Computed values

Formula  Space group  Case  Method  Bader charge of one O atom 2.7 Å from the defect center [e]  Bader charge of one O atom 3.0 Å from the defect center [e]  Bader charge of one O atom 3.2 Å from the defect center [e]  Bader charge of one O atom 3.4 Å from the defect center [e]  Bader charge of one Hf atom 3.4 Å from the defect center [e]  Bader charge of one O atom 3.6 Å from the defect center [e]
monoclinic HfO2  P21/c  S on O's site next to interstitial F, charge +1, on the O site with 3 Hf at 2.04 to 2.14 Å  DFT-r2SCAN  -1.36  -1.28  -1.32  -1.27  2.62  -1.34